DFT results

| compound | space group | case | functional | remark | surface energy per unit area [J/m^2] |
|---|---|---|---|---|---|
| CuZnTi₄N₃ | Cm | (203) face | DFT (r2SCAN) | - | 1.52 |
| HfZrAl₁₉B₄₂ | Pm | (010) face | DFT (r2SCAN) | - | 1.46 |
| TlAgMgCdSe₄ | P4̄2c | (110) face | DFT (r2SCAN) | may be polar | 0.41 |
| Zn₃Se₂S | Cc | (101) face | r2SCAN+rVV10 | - | 0.60 |
| Th₅Si₄ | P6/mmm | (112̄0) face | DFT (r2SCAN) | - | 1.43 |
| Cr2Si | I4/mcm | (332) surface | DFT (r2SCAN) | - | 1.80 |
| Mg₃GeN | Pm3̄m | (110) face | DFT (r2SCAN) | - | 1.20 |
| AuRuTe₄ | P2/m | (101̄) face | r2SCAN+rVV10 | - | 0.70 |